DFT results

## Tl$_6$MnBr$_8$ (Fm-3m)
r2SCAN+U+rVV10 results
average Bader charge of Tl: 0.68 e
average Bader charge of Mn: 1.37 e
average Bader charge of Br: -0.68 e

## NaLi$_2$AgS$_2$ (Ibam)
DFT (r2SCAN) results
average Bader charge of Na: 0.84 e
average Bader charge of Li: 0.89 e
average Bader charge of Ag: 0.20 e
average Bader charge of S: -1.41 e